ωB97M-V//ωB97X-D3(BJ) gives the gas-phase dissociation Ni(CO)3(PMe3)⁻ (in loosely held pieces) → Ni(CO)3⁻ + PMe3 (remark: not checked against measurements; the double hybrid and the other functionals disagree; the ion is at best metastable; a dipole-bound anion wouldn't show in this basis) a dissociation energy at 0 K of 0.30 eV.

ωB97M-V//ωB97X-D3(BJ) predicts that the gas-phase dissociation TeMePh⁺ → TeMe + Ph⁺ (remark: not checked against measurements) has a dissociation energy at 0 K of 3.27 eV.